Simulation summary

At the DD-PBE0 on HSE06 geometries level, a Ti–Ca defect pair (TiAl–CaAl) in AlN (aluminum nitride) (charge +1, spin 1/2, about C1 symmetry, nucleus: Al with 4 N at 1.86 to 1.94 Å, 1.94 Å from the atom with the most spin) (remark: the isotropic part lacks core polarization) shows a ²⁷Al isotropic hyperfine coupling constant of -21.0 MHz and a b(²⁷Al) = (A∥ − A_iso)/2 of 0.91 MHz.